First-principles data

crystal, space group, case, measured, method, remark, ionization potential (IP) [eV]
MoSSe, #156, "nanosheet, 2 layers", -, DFT-LDA, -, 6.03
Rb2CaH4 (001) surface, #139, 14.6 Å film, -, HSE06@PBE, -, 4.79
wurtzite AlN, P63mc, "(10-10) surface, 21.4 Å film", "AlN (P63mc): ionisation energy = 9.5 eV (air-exposed epitaxial film, unchanged after sputter and anneal, synchrotron ARUPS)", PBE+D3, -, 5.54
HfO2, -, "film with its surfaces parallel to the (100) planes, about 8 Å thick", -, r2SCAN meta-GGA, -, 7.49
GeBi2Te4, R-3m, "sheet, 2 layers", -, HSE03, -, 5.10
InI, -, sheet, -, HSE06 hybrid DFT, -, 5.25
SnSiO4 (100) surface, #31, 4.5 Å film, -, HSE06+D3(BJ), doubtful: the cell's symmetry or starting geometry may have kept it from a lower structure, 7.62
GaAlO3 (100) surface, #31, 7.7 Å film, -, DFT (PBEsol), "doubtful: the cells may differ in a second way, such as a distortion that only some of them made, so their differences needn't come from the stated change", 6.72
CsKPtCl3Br3 (11-20) surface, #160, 3.7 Å film, -, r2SCAN+D3(BJ)-ATM, -, 6.83
MgHgSeTe (11-20) surface, #160, 8.9 Å film, -, HSE06@PBE, -, 5.92
vacancy-ordered double perovskite Cs2TiCl6 (111) surface, -, 11.8 Å film, -, DFT (PBE), -, 6.61
PbSnS2 (11-20) surface, #166, 4.2 Å film, -, DFT (PBE), -, 4.75
TiSnS4 (110) surface, #74, 10.0 Å film, -, revTPSS, -, 6.25
ScZnInO4 (11-20) surface, #160, 5.1 Å film, -, DFT (PBE), -, 5.10
MoSTe, -, "neutral tellurium antisite on the sulfur site in a sheet, 36-atom cell", -, DFT (PBEsol), doubtful, 4.58
In2GaAl2P5, R3m, "(11-20) surface, 6.0 Å film", -, r2SCAN meta-GGA, -, 5.67
rock-salt BaO (001) surface, #225, 11.0 Å film, BaO (Fm-3m): ionisation energy = 5 eV (photoemission threshold), DFT-LDA, -, 3.42
GaAl2P3, Imm2, "(010) surface, 11.7 Å film", -, PBE0@PBE, -, 6.36
chalcopyrite AgGaS2, I-42d, "(110) surface, 6.0 Å film", -, PBE+D3(BJ), -, 5.83
scheelite-type PbWO4, I41/a, "(001) surface, 12.3 Å film", -, DFT (PBEsol), -, 7.35
AsN, -, nanosheet, -, DFT (PBEsol), -, 5.15
GaAlSb2 (11-20) surface, #156, 6.6 Å film, -, r2SCAN meta-GGA, -, 5.21
ScAlN2 (010) surface, #12, 7.6 Å film, -, PW91, -, 3.85
Al2NP (11-20) surface, #160, 3.5 Å film, -, DFT (PBEsol), -, 5.90